First-principles data

Q: What does RPBE//rev-vdW-DF2 give for CH3CH2C(O)CHCCHCH* + O* → CH3CH2C(O)CHCCHC* + OH* on Ir(211)?
A: The activation energy relative to the separately adsorbed reactants is 1.75 eV.

Q: What does RPBE//rev-vdW-DF2 give for the reaction SiH4* + Cl* → SiH3* + HCl* on Si-terminated tetragonal MoSi2(112)?
A: The activation energy relative to the separately adsorbed reactants is 1.65 eV.

Q: What does optB88-vdW//rev-vdW-DF2 give for the step in which adsorbed Ta(CH3)3Cl2 and adsorbed SiI3 react to give adsorbed Ta(CH3)3Cl and adsorbed SiClI3 on Si-terminated TaSi2(10-12) (remark: the same calculation in rev-vdW-DF2 missed its lab check)?
A: The activation energy relative to the separately adsorbed reactants is 1.88 eV.

Q: What does optB88-vdW//rev-vdW-DF2 give for RhF6* + B* → RhF5* + BF* on Rh(111) (remark: the same calculation in rev-vdW-DF2 missed its lab check)?
A: The activation energy relative to the separately adsorbed reactants is 0.49 eV.

Task: estimate the rev-vdW-DF2 result for the surface reaction Mo(OH)(ads) + H(ads) → Mo(ads) + H2O(ads) on Mo(110) (remark: this method missed its lab check; the saddle is only one stage's, and another may be higher; DFT didn't follow the whole path).
Answer: activation energy relative to the separately adsorbed reactants 1.42 eV

Task: estimate the r2SCAN+rVV10//rev-vdW-DF2 result for RuH2(PF3)4* + H* → RuH(PF3)4* + H2* on Ru(0001) (remark: the same calculation in rev-vdW-DF2 missed its lab check; an adsorbed state has a lower form, perhaps behind a barrier; only an estimate, as no saddle converged; the top lies below the separated reactants or products).
Answer: activation energy relative to the separately adsorbed reactants -0.95 eV

Task: estimate the optB88-vdW//rev-vdW-DF2 result for the reaction SiH4* + Cl* → SiH3* + HCl* on Ni/Si-terminated NiSi(010) (axes b < a < c) (remark: the same calculation in rev-vdW-DF2 missed its lab check).
Answer: activation energy relative to the separately adsorbed reactants 1.21 eV

Q: What does rev-vdW-DF2 give for the reaction H2O* + O* → 2 OH* on Si-terminated IrSi(011) (axes b < a < c) (remark: this method missed its lab check)?
A: The activation energy relative to the separately adsorbed reactants is 0.02 eV.

Q: What does rev-vdW-DF2 give for the reaction SiBr* + H* → HBr* + Si* on Si-terminated tetragonal WSi2(112) (remark: this method missed its lab check)?
A: The activation energy relative to the separately adsorbed reactants is 1.41 eV.

Task: estimate the r2SCAN+rVV10//rev-vdW-DF2 result for the reaction SiBr* + H* → HBr* + Si* on Si-terminated C49-TiSi2(021) (axes a < c < b) (remark: the same calculation in rev-vdW-DF2 missed its lab check).
Answer: activation energy relative to the separately adsorbed reactants 1.78 eV

Q: What does rev-vdW-DF2 give for the reaction Mo(N(CH3)2)2* + H* → Mo(N(CH3)2)* + HN(CH3)2* on Si-terminated Mo5Si3(110) (remark: this method missed its lab check; the saddle is only one stage's, and another may be higher; DFT didn't follow the whole path)?
A: The activation energy relative to the separately adsorbed reactants is 1.07 eV.

Task: estimate the optB88-vdW//rev-vdW-DF2 result for the surface step AlH(CH3)2Br* + ScBr2* → Al(CH3)2Br* + ScHBr2* on the Al/Sc-terminated (111) face of Al3Sc (remark: the same calculation in rev-vdW-DF2 missed its lab check; the saddle is only one stage's, and another may be higher; the barrier may be too low, as DFT didn't follow the whole path; DFT didn't follow the whole path).
Answer: activation energy relative to the separately adsorbed reactants 0.01 eV